DFT results

According to DFT-HSE06, Mg(Ga)-Li(Ga) in alpha-gallium(III) nitride (charge -1, spin 1, about Cs symmetry, nucleus: Ga with 4 N at 1.92 to 1.96 Å, 5.13 Å from the atom with the most spin) has a quadrupole coupling eQVzz/h of ⁶⁹Ga of 13.9 MHz, a field-gradient asymmetry η of 0.48, a net spin on the atom (in its Voronoi cell) of -0.005 electrons, a net s spin on the atom (in its PAW sphere) of -0.005 electrons, a net p spin on the atom (in its PAW sphere) of -0.011 electrons and a net d spin on the atom (in its PAW sphere) of 0.010 electrons.
According to r2SCAN on HSE06 geometries, Be on Ga's site in β-Ga2O3 (space group C2/m) (charge +1, spin 1, on the Ga site with 4 O at a mean 1.84 Å, about C1 symmetry, nucleus: Ga with 4 O at 1.81 to 1.93 Å, 3.37 Å from the atom with the most spin) (remark: a lower, rearranged state exists) has a quadrupole coupling eQVzz/h of ⁶⁹Ga of 27.9 MHz and a net spin on the atom (in its Voronoi cell) of -0.007 electrons.
According to DFT-HSE06, Ca on Al's site next to Ga on Al's site in wurtzite AlN (space group P63mc) (charge +1, spin 1, about C1 symmetry, nucleus: Ga with 4 N at 1.92 to 1.95 Å, part of the defect, 1.95 Å from the atom with the most spin) has a quadrupole coupling eQVzz/h of ⁶⁹Ga of 21.8 MHz, a field-gradient asymmetry η of 0.26, a net spin on the atom (in its Voronoi cell) of -0.007 electrons, a net s spin on the atom (in its PAW sphere) of -0.005 electrons, a net p spin on the atom (in its PAW sphere) of -0.010 electrons and a net d spin on the atom (in its PAW sphere) of 0.009 electrons.
According to DD-PBE0 on HSE06 geometries, H(i)-Ga(Sn) in cassiterite (stannic oxide) (charge +1, spin 1/2, about C1 symmetry, nucleus: Ga with 6 O at 1.88 to 2.25 Å, part of the defect, 2.25 Å from the atom with the most spin) has a quadrupole coupling eQVzz/h of ⁶⁹Ga of 21.1 MHz and a net spin on the atom (in its Voronoi cell) of -0.005 electrons.